{"formula": "BaMg2Cu2", "sg": "I4/mmm", "case": "-0.75% [001] uniaxial strain", "xc": "DFT-PBEsol", "lowest optical phonon at the zone centre (negative if imaginary) [cm⁻¹]": 95.15}
{"formula": "TaVB4", "sg": "P6/mmm", "xc": "DFT-r2SCAN", "elastic constant C33 [GPa]": 479.9, "elastic constant C44 [GPa]": 229.1, "Poisson's ratio (Hill average)": 0.195, "longitudinal speed of sound in a polycrystal [km/s]": 8.259, "transverse speed of sound in a polycrystal [km/s]": 5.083, "elastic Debye temperature [K]": 819.1}
{"formula": "ZrRuFePb", "sg": "F-43m", "xc": "DFT-PBEsol", "lowest optical phonon at the zone centre (negative if imaginary) [cm⁻¹]": 164.3}
{"formula": "Ca5MgS6", "sg": "C2/m", "xc": "DFT-PBEsol", "hole mass (harmonic mean over directions) [m_e]": 0.479, "shear modulus (Hill average) [GPa]": 42.09, "Young's modulus (Hill average) [GPa]": 103.4, "Poisson's ratio (Hill average)": 0.229, "longitudinal speed of sound in a polycrystal [km/s]": 6.683}
{"formula": "ordered TaGa0.5Al0.5", "sg": "C2", "xc": "DFT-r2SCAN", "volume [Å³ per atom]": 16.3}
{"formula": "InAl5As3P3", "sg": "P3m1", "case": "-3% biaxial (0001) strain at constant perpendicular cell length", "xc": "DFT-HSE06", "lowest optical phonon at the zone centre (negative if imaginary) [cm⁻¹]": 37.40}
{"formula": "Sr2Ge3Al", "sg": "P-6m2", "xc": "MACE-MPA-0 (machine-learned potential)", "elastic constant C44 [GPa]": 20.96, "Poisson's ratio (Hill average)": 0.321, "longitudinal speed of sound in a polycrystal [km/s]": 3.768, "transverse speed of sound in a polycrystal [km/s]": 1.936, "elastic Debye temperature [K]": 217.4}
{"formula": "ScZr2NbO8", "sg": "I-4", "xc": "DFT-r2SCAN", "mean electron mass [electron masses]": 1.75}